First-principles data

revPBE gives the (11-20) surface of SrLaGe4 [P6/mmm] (8.7 Å film) (remark: doubtful: it includes the strain energy of another functional's geometry) a specific surface energy of 0.4 J/m2.
PET-MAD-S 1.6 (machine-learned potential) predicts that the (0001) surface plane of α-gallium oxide (t_film = 6.8 Å) has a specific surface energy of 1.1 J/m2.
r²SCAN predicts that the (10-10) surface plane of trigonal RuIr [P-3m1, no. 164] (t_film = 9.4 Å) (remark: doubtful: it includes the strain energy of another functional's geometry) has a specific surface energy of 3.0 J/m2.
PBE predicts that the (110) surface of HfZrC2 [P4/mmm] (7.0 Å film) (remark: doubtful: it includes the strain energy of another functional's geometry) has a specific surface energy of 1.7 J/m2.
MACE-MPA-0 (machine-learned potential) gives the (100) surface plane of orthorhombic VWN2 [Imm2, no. 44] (t_film = 7.1 Å) a specific surface energy of 2.0 J/m2.
revTPSS predicts that the (101) surface plane of tetragonal cadmium indium selenide [I-42m, no. 121] (t_film = 15.9 Å) (remark: doubtful: it includes the strain energy of another functional's geometry) has a specific surface energy of 0.4 J/m2.
r²SCAN gives the (110) surface plane of B11 ZrAg (t_film = 9.7 Å) a specific surface energy of 1.6 J/m2.
PBE predicts that the (11-20) surface plane of hexagonal AgAl [P-6m2, no. 187] (t_film = 8.9 Å) has a specific surface energy of 0.9 J/m2.
PET-OMat-S (machine-learned potential) predicts that the (001) surface plane of tetragonal germanium dioxide [I4_1/amd, no. 141] (t_film = 9.1 Å) has a specific surface energy of 1.7 J/m2.
PBE predicts that the (11-20) surface plane of rhombohedral RhCo [R-3m, no. 166] (t_film = 7.9 Å) has a specific surface energy of 2.2 J/m2.
PBE gives the (100) surface plane of tetragonal Sr2MoRuO6 [I4/m, no. 87] (t_film = 11.2 Å) a specific surface energy of 1.1 J/m2.
PBE+D3(BJ) predicts that the (100) surface plane of theta-alumina (t_film = 5.7 Å) (remark: doubtful: it includes the strain energy of another functional's geometry) has a specific surface energy of 1.0 J/m2. In the lab, Al2O3 (phase not stated) shows a mean surface energy of 0.905 J/m² (face).
PBE gives the (11-20) surface plane of rhombohedral HgCdSTe [R3m, no. 160] (t_film = 6.7 Å) a specific surface energy of 0.2 J/m2.
PET-MAD-S 1.6 (machine-learned potential) predicts that the (111) surface plane of antifluorite lithium selenide [Fm-3m, no. 225] (t_film = 10.3 Å) has a specific surface energy of 0.3 J/m2.
r²SCAN predicts that the (001) surface of ZrTi4N5 [Immm] (15.3 Å film) (remark: doubtful: it includes the strain energy of another functional's geometry) has a specific surface energy of 2.9 J/m2.
PBE gives the (010) surface plane of monoclinic Ge2BiSbTe5 [Cm, no. 8] (t_film = 12.1 Å) (remark: doubtful: it includes the strain energy of another functional's geometry) a specific surface energy of 0.1 J/m2.
MACE-MPA-0 (machine-learned potential) predicts that the (11-20) surface plane of rhombohedral TaNbC2 [R-3m, no. 166] (t_film = 9.5 Å) has a specific surface energy of 2.6 J/m2.
PET-OMAD-S (machine-learned potential) gives the (11-20) surface plane of hcp rhenium (t_film = 5.5 Å) a specific surface energy of 3.4 J/m2.
PBEsol gives the (001) surface plane of monoclinic Al2Cu [P2/m, no. 10] (t_film = 19.6 Å) a specific surface energy of 1.1 J/m2.
PET-MAD-S 1.6 (machine-learned potential) gives the (11-20) surface plane of trigonal Pb2SSe [P3m1, no. 156] (t_film = 4.2 Å) a specific surface energy of 0.2 J/m2.
PBE gives the (010) surface plane of monoclinic Ge2SiN4 [P2_1/m, no. 11] (t_film = 4.6 Å) a specific surface energy of 2.2 J/m2.
MACE-MPA-0 (machine-learned potential) gives the (010) surface plane of orthorhombic aluminum niobate [Pbcn, no. 60] (t_film = 11.3 Å) a specific surface energy of 0.9 J/m2.
PBE+D3(BJ) gives the (110) surface plane of tetragonal Na2HgO2 [I4/mmm, no. 139] (t_film = 9.8 Å) (remark: doubtful: it includes the strain energy of another functional's geometry) a specific surface energy of 0.5 J/m2.
LDA gives the (100) surface of Zr2Zn [I4/mmm] (6.6 Å film) (remark: doubtful: it includes the strain energy of another functional's geometry) a specific surface energy of 2.0 J/m2.
PBE gives the (110) surface plane of MgAgAs-type LuNiSb (t_film = 8.7 Å) (remark: doubtful: it includes the strain energy of another functional's geometry) a specific surface energy of 1.3 J/m2.
PBE+D4 gives the (010) surface plane of monoclinic KLaC2O6 [Cm, no. 8] (t_film = 7.8 Å) (remark: doubtful: it includes the strain energy of another functional's geometry) a specific surface energy of 0.5 J/m2.
r²SCAN gives the (010) surface plane of orthorhombic TiTaW2 [Cmm2, no. 35] (t_film = 6.8 Å) (remark: doubtful: it includes the strain energy of another functional's geometry) a specific surface energy of 2.9 J/m2.
PET-MAD-S 1.6 (machine-learned potential) predicts that the (001) surface plane of orthorhombic titanium monoselenide [Pnma, no. 62] (t_film = 9.4 Å) has a specific surface energy of 1.0 J/m2.
LDA predicts that the (100) surface plane of perovskite calcium manganite [Pnma, no. 62] (t_film = 10.6 Å) (remark: not the ground state) has a specific surface energy of 1.5 J/m2.
EAM (force field) gives the (11-20) surface of CoFe [P-6m2] (4.8 Å film) a specific surface energy of 2.0 J/m2.
optB88-vdW gives the (11-20) surface plane of hexagonal TaNbN2 [P-6m2, no. 187] (t_film = 8.9 Å) (remark: doubtful: it includes the strain energy of another functional's geometry) a specific surface energy of 2.8 J/m2.
PET-OMAD-S (machine-learned potential) predicts that the (010) surface plane of orthorhombic Ca2GaSb [Amm2, no. 38] (t_film = 6.9 Å) has a specific surface energy of 0.8 J/m2.